Computed values

tellurium at the Σ5 (310)[001] symmetric tilt grain boundary in fcc silver, one solute atom per 1.07 nm²
functional: r2SCAN
remark: this method missed its lab check
min E_seg vs. substitutional solute in bulk Ag (E_seg < 0: segregation favored): -0.65 eV